DFT results

InGaZnO4 (amorphous, low density, 4.75 g/cm³), O atom (bonded to 1 Ga and 2 Zn; 3.00 Å from the defect) at interstitial H (charge -1; as H on metal; nearest metals Ga at 1.6 Å, In at 2.3 Å, Zn at 2.7 Å, Ga at 3.0 Å and Ga at 3.0 Å) by LAK on r2SCAN geometries (remark: such values missed their lab check; a learned potential made the glass; usually not the lowest form at this charge; includes a lasting rearrangement of the glass) => ¹⁷O quadrupolar coupling constant C_Q 4.32 MHz